Calculated properties

## ordered MgSn₀.₅Ge₀.₅N₂ [Pc]
HSE06 results
formation energy referenced to the Pna21 phases of MgGeN₂ and MgSnN₂: 6.121 meV/atom

## ordered MgSn₀.₇₅Ge₀.₂₅N₂ [P1]
HSE06 results
formation energy referenced to the Pna21 phases of MgGeN₂ and MgSnN₂: 9.848 meV/atom